Computed values

Formula, Space group, Method, Result
Co4Sb4TeSe3, R3, MS2, electron band mass 4.18 m0
CsCdP, "P-6m2, no. 187", rSCAN, atomic volume 32.6 Å3/atom